DFT results

Ir(111) surface with a 1/4 ML (2×2) oxygen overlayer in fcc hollow sites, Mo atom (bonded to 5 Cl, and to O of the surface) of intact adsorbed MoCl5, coverage 0.98 per nm²; r²SCAN ΔSCF on r²SCAN+rVV10 geometries (remark: not checked against measurements; may be in another magnetic state; at best metastable, as a reacted form is lower; a bond of the surface opens; less sure for a transition metal in a compound); core-level Mo 3d5/2 binding-energy shift (relative to Mo bonded to 6 C in gaseous hexacarbonylmolybdenum, after adding the adsorbate-free surface's work function): 0.27 eV; initial-state part of the Mo 3d5/2 shift (relative to Mo bonded to 6 C in gaseous hexacarbonylmolybdenum, after adding the adsorbate-free surface's work function): 3.87 eV; final-state (screening) part of the Mo 3d5/2 shift (relative to Mo bonded to 6 C in gaseous hexacarbonylmolybdenum, after adding the adsorbate-free surface's work function): -3.60 eV
Sn substituting for Zn near the a-Al$_2$O$_3$/a-InGaZn$_4$O$_7$ interface, 2.7 Å into the amorphous InGaZn4O7 from interface 2, at a site bonded to 4 O; hybrid DFT (HSE06) (remark: one site in one model; the glass itself may hold the carrier; not converged with the cell's size; this method missed its lab check; includes rebonding); mass-weighted displacement ΔQ between the charge states (+2/0): 21.1 amu^½ Å
reaction SiH3CH3* → CH3* + SiH3* on Ni/Si-terminated NiSi(111) precovered with 5.2 CH3 per nm², 1.16 nm² cell; RPBE//rev-vdW-DF2 (remark: not checked against measurements); reaction energy (each species adsorbed separately): 1.21 eV
protonolysis channel of the gas-phase HfF$_4$ + CH$_3$C(O)OH reaction leading to Hf(CH$_3$C(O)O)F$_3$ + HF; ωB97X-D3(BJ); Hf-F distance (reacting bond in the first reactant): 1.90 Å; Hf-F Mayer bond order (reacting bond in the first reactant): 0.98; Hirshfeld charge on the Hf in the first reactant: 1.07 e; H-O distance (reacting bond in the second reactant): 0.97 Å; H-O Mayer bond order (reacting bond in the second reactant): 0.95
a 2-atom Co cluster on Ge(100)-(2×1), with one H on each dimer atom, lowest form found, including any reaction with the surface; r²SCAN+rVV10 (remark: this method missed its lab check; an atom lies within the surface; includes the cost of raising sunken adatoms to the surface; it reacts with the surface, and a lower structure may well be missing); binding energy per atom against isolated adatoms (positive if bound): 0.52 eV
amorphous In-Ga oxide (In:Ga = 1:5), O atom (bonded to 1 In and 2 Ga at 1.84 to 2.14 Å) (the lower in coupling of 2 such), defect-free, quenched sample 3; DFT (r2SCAN) (remark: such values missed their lab check; a learned potential made the glass); quadrupole coupling C_Q of ¹⁷O: 4.52 MHz; field-gradient asymmetry η: 0.54
uncovered, distorted (100) face of TaN in its cubic phase, Cl atom (bonded to Ta) of intact adsorbed TaCl5, coverage 0.65 per nm²; r²SCAN on r²SCAN+rVV10 geometries (remark: the thin slab distorts; the surface is metastable, as it has a lower form); Bader charge of Cl (ground state): -0.64 e
gaseous TaH2Cp2F; ωB97X-D3(BJ); dipole moment: 3.95 D